Calculations on the Zn-Hf pair (Zn_Al–Hf_Al) in wurtzite aluminium nitride (charge -1, spin 1/2, about Cs symmetry, nucleus: Al with 4 N at 1.89 to 1.93 Å, 2.99 Å from the atom with the most spin, mean of 2 alike) with HSE06 yield an aluminum-27 nuclear quadrupole coupling eQV_zz/h of -1.42 MHz, an electric field gradient asymmetry parameter of 0.27, a spin-up minus spin-down electron count in the atom's Voronoi cell of 0.120 electrons, a PAW-sphere s spin population of the atom of 0.002 electrons, a p contribution to the site's PAW-sphere spin magnetisation of 0.014 electrons and an atomic d spin population ρ_d (PAW sphere) of 0.013 electrons. Calculations on the La-La pair (La_Al–La_Al) in alpha-aluminium oxide [R3̄c, No. 167] (charge +1, spin 1/2, about C1 symmetry, nucleus: Al with 6 O at 1.81 to 1.97 Å, 1.97 Å from the atom with the most spin) with DD-PBE0 on HSE06 geometries (remark: the sign means little, as η is near 1) yield an aluminum-27 nuclear quadrupole coupling eQV_zz/h of -6.05 MHz.